Computed values

La4O (#221), (110) biaxial strain, ε = -1.6% | HISS (remark: without LO-TO splitting) | top zone-centre optical mode 253 cm⁻¹
CoPbF6 (#148) | r2SCAN meta-GGA | vt (polycrystal) 2.036 km/s | Debye characteristic temperature from elastic data 277.0 K